First-principles data

r2SCAN on HSE06 geometries run on zinc-blende InP (F-43m), O on P's site, charge 0, spin 1/2, about Td symmetry finished: total indium spin population = 0.47 electrons, total oxygen spin population = 0.09 electrons, total phosphorus spin population = 0.44 electrons
PBEsol on HSE06 geometries run on diamond cubic Si (Fd3̄m), In–vacancy complex (In_Si–V_Si), q = -1, S = 1, approximate D_3d symmetry finished: total indium spin population = 0.02 electrons, total silicon spin population = 1.98 electrons
PBEsol on HSE06 geometries run on bixbyite In2O3 (Ia-3), Sc on In's site, charge +1, spin 1/2, on the In site with 6 O at a mean 2.19 Å, about C1 symmetry finished: total indium spin population = -0.01 electrons, total oxygen spin population = 1.02 electrons, total scandium spin population = -0.01 electrons